Computed values

When LiY$_{16}$Si$_{31}$ (Fmm2, #42) is calculated with DFT-r2SCAN, the net magnetic moment μ is 0.00 μB/atom.
We ran DFT-r2SCAN on Ag$_{16}$Cu$_{8}$OsO$_{4}$(PO$_{4}$)$_{7}$ (P1, #1) (remark: the magnetic order is undecided) and found that its net magnetic moment μ is 0.02 μB/atom.
When MgHg$_{12}$ (Im-3, #204) is calculated with r²SCAN+rVV10, the net magnetic moment μ is 0.00 μB/atom.
We ran r²SCAN+rVV10 on BaAu4Bi12 (Im-3) and found that its net magnetic moment μ is 0.00 μB/atom.